Computed values

When Cd7S3Se2Te2 (Imm2) (-0.5% biaxial strain in the (010) plane) is calculated with Stillinger-Weber (force field), the strain energy is 0.456 meV per atom and the average of the two in-plane principal stresses (tension taken as positive) is -0.523 GPa.